Calculated properties

| formula | method | remark | calculated energy gap of SnSe2 [eV] | calculated energy gap of Mo0.25W0.75Te2 [eV] |
|---|---|---|---|---|
| Mo0.25W0.75Te2 on SnSe2 | HSE06 with r2SCAN's spin-orbit shift | unreliable, as it has next to no gap | 1.45 | 1.22 |